Silver substituting for magnesium (Ag(Mg)) in inverse spinel MgIn2O4 (Imma) (1 of 4 replaced) was studied in DD-r2SCANH (remark: doubtful), where its theoretical width of the largest electronic gap close to E_F equals 2.471 eV.
As measured, undoped MgWO4 (wolframite, P2/c) has a band gap of 4.06 eV (direct, optical absorption). Within DD-PBE0, As substituting for O (next to 1 W) in wolframite-type MgWO4 (P2/c) (1 in 16) is found to have a theoretical width of the largest electronic gap close to E_F of 2.569 eV, a theoretical ε(lowest unoccupied) − ε(highest occupied) of 2.569 eV, a cell spin magnetic moment of 1 μB and a highest spin moment of any atom of 0.675 μB.